bixbyite In2O3, substitutional N impurity at the O site, charge +3, 2 unpaired electrons, N relaxed off the site; r2SCAN (remark: rough, as an atom is too loosely held to be harmonic); on-site spring constant k_min of nitrogen in the most compliant direction: 2.5 eV/Å²; N self-force constant in the principal direction of intermediate stiffness: 5.5 eV/Å²; maximum principal value of the onsite force-constant tensor Φii of the nitrogen atom: 51.4 eV/Å²
beta-Si3N4, 6h N site; r2SCAN; on-site spring constant k_min of nitrogen in the most compliant direction: 9.0 eV/Å²; N self-force constant in the principal direction of intermediate stiffness: 35.3 eV/Å²; maximum principal value of the onsite force-constant tensor Φii of the nitrogen atom: 41.6 eV/Å²
MgO (Fm-3m), N on O's site, neutral, 1 unpaired electron; r2SCAN; on-site spring constant k_min of nitrogen in the most compliant direction: 12.8 eV/Å²; N self-force constant in the principal direction of intermediate stiffness: 14.7 eV/Å²; maximum principal value of the onsite force-constant tensor Φii of the nitrogen atom: 14.7 eV/Å²
AlSb (F-43m), N on Sb's site, neutral; HSE06; diagonal element of the isotropic on-site force-constant matrix of N: 9.9 eV/Å²
zinc-blende BP (F-43m), N on P's site, neutral; HSE06; diagonal element of the isotropic on-site force-constant matrix of N: 20.4 eV/Å²
cubic diamond (C), N interstitial, charge +1; PBEsol (remark: from a small supercell, whose images affect the defect strongly; the force constants are rough); on-site spring constant k_min of nitrogen in the most compliant direction: 10.3 eV/Å²; N self-force constant in the principal direction of intermediate stiffness: 63.3 eV/Å²; maximum principal value of the onsite force-constant tensor Φii of the nitrogen atom: 104 eV/Å²
zinc blende InAs (F-43m), substitutional N impurity at the As site, neutral; r2SCAN (remark: the host's gap nearly or wholly closes in this functional); diagonal element of the isotropic on-site force-constant matrix of N: 9.9 eV/Å²
α-Al2O3 (R-3c), substitutional N impurity at the O site, charge +5, N relaxed off the site, like an interstitial beside a vacancy; r2SCAN; on-site spring constant k_min of nitrogen in the most compliant direction: 7.7 eV/Å²; N self-force constant in the principal direction of intermediate stiffness: 51.4 eV/Å²; maximum principal value of the onsite force-constant tensor Φii of the nitrogen atom: 53.1 eV/Å²
wurtzite BeO, substitutional N impurity at the O site, neutral, 1 unpaired electron; HSE06; on-site spring constant k_min of nitrogen in the most compliant direction: 15.6 eV/Å²; N self-force constant in the principal direction of intermediate stiffness: 22.4 eV/Å²; maximum principal value of the onsite force-constant tensor Φii of the nitrogen atom: 22.4 eV/Å²